* Ag3ScIn2Te6 (C2, No. 5): GGA-PBEsol transverse speed of sound in a polycrystal 1.322 km/s, elastic Debye temperature 139.0 K